First-principles data

1. L12 VPd3, (111) slab, 11.1-Å-thick slab: PET-OMat-S (machine-learned potential) surface energy per unit area 1.47 J/m2
2. Ti2Cr2C3 (space group C2/m), (001) slab, 14.4-Å-thick slab: SevenNet-0 (machine-learned potential) surface energy per unit area 1.72 J/m2
3. pyrite-type PdSe2, (010) slab, 6.0-Å-thick slab: optB88-vdW (remark: doubtful: it includes the strain energy of another functional's geometry) surface energy per unit area 0.28 J/m2
4. GaBAs2 (space group P3m1), (11-20) slab, 11.0-Å-thick slab: GGA-PBEsol surface energy per unit area 0.41 J/m2